Calculated properties

When the hydrogen–strontium complex (H_i–Sr_Hf) in ferroelectric orthorhombic HfO2 is calculated with r2SCAN meta-GGA, the (1−/3−) level relative to the valence band maximum is 3.29 eV. When hexagonal Ag5Sr(10-10) (space group P6/mmm) (a half layer of Ag termination above SrAg) is calculated with r2SCAN meta-GGA, the work function Φ is 3.33 eV. When the silicon–germanium complex (Si_Al–Ge_Al) in alpha-Al2O3 (space group R-3c) is calculated with r2SCAN meta-GGA, the pair binding energy (positive means attraction) for Ge_Al (q = +1) + Si_Al (q = +1) ⇌ (Ge_Al-Si_Al) (q = +2) is -0.42 eV, the pair binding energy (positive means attraction) for Ge_Al (q = -1) + Si_Al (q = +1) ⇌ (Ge_Al-Si_Al) (q = 0) is 0.58 eV and the pair binding energy (positive means attraction) for Ge_Al (q = -1) + Si_Al (q = -1) ⇌ (Ge_Al-Si_Al) (q = -2) is 1.38 eV. We ran r²SCAN with HSE06 band edges on a magnesium substitutional on gallium in chalcopyrite GaCuSe2 (space group I-42d) and found that its (0/1−) level relative to the valence band maximum is 0.05 eV and its (0/1−) level's depth below the conduction band minimum is 1.30 eV. When the (001) surface of BaCu6As2 (space group P4/mmm) (ending in half a plane of Ba over As) is calculated with r2SCAN meta-GGA, the displacement of surface barium atoms away from the middle of the slab is -0.52 Å. We ran r2SCAN meta-GGA on B32 ZnLi(100) (ZnLi termination above ZnLi) and found that its direction-averaged surface stress (tensile positive) is 0.8 N/m. We ran r²SCAN+rVV10 with HSE06 band edges on an iodine substitutional on tellurium in zinc-blende MgTe (optimal growth conditions for forming the defect) and found that its E_form (EF at midgap) is 0.14 eV. We ran r²SCAN with HSE06 band edges on a vanadium substitutional on hafnium in tetragonal HfBaN2 (space group P4/nmm) and found that its unpaired electron count at charge +1 is 0.00 and its unpaired electron count at charge 0 is 1. We ran r²SCAN+rVV10 with HSE06 band edges on an aluminum substitutional on germanium in monoclinic PdGeS3 (space group C2/m) and found that its (0/1−) level relative to the valence band maximum is 0.14 eV and its (0/1−) level's depth below the conduction band minimum is 2.08 eV. We ran r²SCAN+U on monoclinic VP2O7(100) (space group P21) (O termination above O) and found that its displacement of surface oxygen atoms away from the middle of the slab is 0.12 Å. We ran r2SCAN meta-GGA on orthorhombic YOF(100) (space group Pnma) (O termination above Y, from the bulk band edges) and found that its E_vac − E_VBM is 5.87 eV. We ran r2SCAN meta-GGA on cubic Ir3Mg3Si8(110) (space group F-43m) (MgSi2 termination above 2 Ir and 4 Si) and found that its direction-averaged surface stress (tensile positive) is 0.4 N/m. We ran HSE06 hybrid DFT on rhombohedral KAsF6(10-10) (space group R-3m) (F (out of 3 F) termination above 2 F (out of 3 F) and KAs, from the bulk band edges) and found that its E_vac − E_VBM is 11.28 eV. We ran HSE06 hybrid DFT on a zirconium substitutional on praseodymium in triclinic Pr5Si2O17Se3F (space group P-1) (2i position, fractional coordinates 0.35, 0.47, 0.26) (remark: 4f levels left out) and found that its (1+/1−) level relative to the valence band maximum is 3.41 eV and its (1+/1−) level's depth below the conduction band minimum is 2.17 eV. We ran r2SCAN meta-GGA on the (10-1) surface of Y2MgHfO6 (space group P21/c) (ending in 2 O over O) and found that its displacement of surface oxygen atoms away from the middle of the slab is -0.22 Å. We ran r2SCAN meta-GGA on the (001) surface of EuRu2Si2 (space group I4/mmm) (ending in Eu over Si and, on the other side, ending in Si over 2 Ru) and found that its average surface formation energy is 1.36 J/m2 and its average tensile surface stress (τ11 + τ22)/2 is -0.1 N/m.